compound	symmetry	system	theory	remark	result
ZrC	Fm-3m	vacancy-assisted Ni migration, substitutional on the C site, paired with a C vacancy, chemical potentials limited by the elemental phases or spontaneous vacancy formation, competing compounds neglected	optB86b-vdW on r2SCAN geometries	the same calculation in r2SCAN missed its lab check; diffusion in real samples may be far faster	activation energy of diffusion with equilibrium vacancies, Zr-rich 2.57 eV; activation energy of diffusion with equilibrium vacancies, C-rich 3.76 eV
substrate-free Hf₀.₅Zr₀.₅O₂ film 6 cation layers thick, cut parallel to the (001) plane of the monoclinic P21/c crystal	-	Hf and Zr in alternate planes, 2×1 cell, bare, doped with 1 Ta for Hf and 1 N for O per 53 Å² cell, dopants in the middle layers	r2SCAN+rVV10	not checked against measurements	shortest Ta–N distance 1.97 Å; average change in bond vectors far from the dopants 0.01 Å
bixbyite In₂O₃	-	N-on-O substitution adjacent to a Si-on-In substitution, charge +4, C1 symmetry, atom: the defect's N, with 2 O and 1 Si as neighbours	r2SCAN	the defect has a further local mode, which wasn't calculated	largest principal self-force constant with all other atoms frozen 37.6 eV/Å²; on-site force constant along the intermediate principal axis (all other atoms fixed) 17.2 eV/Å²; self-force constant along the softest principal axis with the rest of the lattice frozen 14.1 eV/Å²
clean (110) surface of Ta	-	reaction SiH4 → SiH3* + H* (dissociative adsorption), 1.23 nm² supercell	RPBE//r2SCAN+rVV10	not checked against measurements; other bonds change too	ΔE_rxn from the separated reactants to the product -3.07 eV
monoclinic Ga₂O₃	-	Li-on-Ga substitution adjacent to a Ti-on-Ga substitution, charge 0, spin 1/2, on the Ga site with 4 O at a mean 1.84 Å and the Ga site with 6 O at a mean 2.00 Å, about C1 symmetry, nucleus: Li with 4 O at 1.84 to 1.95 Å, part of the defect, 1.95 Å from the atom with the most spin	PBEsol on HSE06 geometries	-	isotropic HFCC of ⁷Li -2.02 MHz; anisotropic ⁷Li hyperfine constant b (A∥ = a + 2b) 2.02 MHz; e²qQ/h for ⁷Li -0.11 MHz; local spin population from Voronoi analysis -0.002 electrons
CHCHCHCHCCH* → CHCHCCHCCH* + H* on Ir(100)	-	-	RPBE//rev-vdW-DF2	not checked against measurements	surface reaction energy ΔE, each adsorbate in its own cell -0.01 eV
monoclinic ZrO₂	-	Nb-on-Zr substitution, charge -1, spin 1, about C1 symmetry, nucleus: Zr with 7 O at 2.07 to 2.26 Å, 3.43 Å from the atom with the most spin	HSE06	hardly checked against measurements for such a metal; the isotropic part is numerically unsure by about 3 MHz; the isotropic part lacks core polarization	⁹¹Zr hyperfine interaction tensor eigenvalue closest to zero -3.11 MHz; intermediate-magnitude principal value of the ⁹¹Zr hyperfine tensor -3.59 MHz; zirconium-91 principal hyperfine coupling (largest in magnitude) -3.88 MHz
aqueous-phase reaction Ca(C₂O₄)(H₂O)₆ + H₂O → Ca(C₂O₄)(OH)(H₂O)₆⁻ + H⁺	-	ligand, in any protonation state: oxalate	ωB97M-V/SMD//B3LYP-D4 with no outer waters and a literature proton hydration energy	this method missed its lab check; the method's mean absolute error on like measurements is 4.1 log units	ionisation constant pKa at 25 °C 19.7; standard Gibbs energy of reaction (ΔrG°) at 25 °C 112.3 kJ mol⁻¹
diamond(100)-(2×1), with one H on each dimer atom, after replacing 4.0 H per nm² by Cl	-	removal of one surface atom as CCl2(g), 1.01 nm² supercell	RPBE//r2SCAN+rVV10	not checked against measurements; an upper bound	ΔE_removal at the most favorable site found, with any ligands drawn from the surface 7.80 eV
wet chemical oxidation of the In-P bond in InP (cluster model In(OH)₂(H₂O)-PH₂) by aqueous H₂O₂	-	6 additional explicit water molecules, 1 M etchant, stepwise oxidation	ωB97M-V/SMD//B3LYP-D4	this method missed its lab check; includes the metal's uptake of water; the metal may hold too few waters	Gibbs free energy of the reactant complex relative to the separated reactants at 25 °C -22.0 kJ mol⁻¹; Gibbs free energy of the first transition state (In-O bond formation and 2 H transfers) relative to the separated reactants at 25 °C 13.0 kJ mol⁻¹; ΔG(separated reactants → intermediate) at 25 °C, with the bond still intact and a new ligand other than water on the metal -11.7 kJ mol⁻¹; G_rel of the product complex (25 °C, reference: infinitely separated reactants) -341.1 kJ mol⁻¹
amorphous In-Ga-Zn-O (In:Ga:Zn = 2:1:3)	-	O atom (bonded to 4 Zn; 2.61 Å from the defect) at an O vacancy holding one H (charge -1; as H on metal; the missing O was bonded to 1 In and 3 Zn; nearest metals In at 1.6 Å, Zn at 2.0 Å, Zn at 2.0 Å, Zn at 2.2 Å and Zn at 3.1 Å)	HSE06 on r2SCAN geometries	such values missed their lab check; a learned potential made the glass; it may ionize in a larger cell; metals trap two of the electrons, and in HSE06 such forms are almost never as stable as charge +1	¹⁷O NMR quadrupolar coupling parameter C_Q 1.87 MHz
clean Ge(001) 2×1	-	reaction SiH3CH3(g) → SiH3* + CH3* (dissociative adsorption; the two halves go to neighbouring atoms of two dimers in one row) at whichever two nearby dimer atoms give the lowest path (bare Ge and bare Ge), 2.56 nm² supercell	rev-vdW-DF2//r2SCAN+rVV10	not checked against measurements	E_ads of the unreacted molecule (negative = bound) -0.42 eV; ΔE_rxn from the separated reactants to the product -0.89 eV; E_rxn at the most stable site found (product vs. separated reactants) -1.09 eV
homogeneous gas reaction in which TiHI₃ and BH₃ swap ligands to yield TiH₂I₂ and BH₂I	-	-	CCSD(T)//ωB97X-D3(BJ)	not checked against measurements	enthalpy of reaction at 298 K 127.7 kJ mol⁻¹
bare ruthenium (0001) substrate	-	band of the symmetric Ru-C stretch of CH bonded to two C and Ru (mixed with the skeletal bend at CH bonded to two C and Ru; one mode per cell) at the reacting site before the step C5H5* → C5H4* + H* (earlier: Cp is adsorbed alone), 1.0 nm² surface cell	PBEsol	-	d_avg of the bonds involved in the stretching mode 2.252 Å
OH-terminated bixbyite Y₂O₃(111) with a bridging OH density of 3.1 nm⁻²	-	O atom (in ClMoO2; bonded to Mo) of reacted MoO2Cl2 (split into ClMoO2 (on O and Y) and Cl (on Y)), surface concentration Γ = 0.52 nm⁻²	PBEsol ΔSCF on r2SCAN+rVV10 geometries	not checked against measurements; other products may be lower	O 1s BE shift (reference: O attached to Mo in MoO₂Cl₂ vapor) -3.71 eV
adsorbate-free Mo(110)	-	one impact of a neutral 25 eV He atom, impact along the surface normal, target point offset 0.1 Å from the highest Mo, initial lateral distances 0.10 Å to top Mo and 1.47 Å to subsurface Mo (2.1 Å deep), substrate temperature 0 K, depths referenced to the highest host atom, positive inward	r2SCAN molecular dynamics	one trajectory, not a mean	kinetic energy (KE) of the substrate atoms at a simulation time of 0.4 fs 0.00 eV; kinetic energy (KE) of the substrate atoms at a simulation time of 2.2 fs 0.00 eV; kinetic energy (KE) of the substrate atoms at a simulation time of 4.1 fs 0.00 eV; kinetic energy (KE) of the substrate atoms at a simulation time of 6 fs 0.00 eV; kinetic energy (KE) of the substrate atoms at a simulation time of 8.5 fs 1.08 eV; kinetic energy (KE) of the substrate atoms at a simulation time of 9.6 fs 2.77 eV